Compound	Space group	Case	Functional	Remark	Ionization potential [eV]
SiGe(0001)	P-6m2, hexagonal	19.3 Å film, hydrogen-capped	DFT (LDA)	-	4.38
Sr2Ti2As2OF2	I4/mmm	(100) surface, 8.0 Å film	DFT-HSE06	doubtful: this k-mesh is coarse for a metal	2.71